Computed values

In2C3N6 (space group C2/m) (fixed Y2C3N6 cell) was studied in DD-RSH-CAM+SOC, where its theoretical band gap equals 1.99 eV.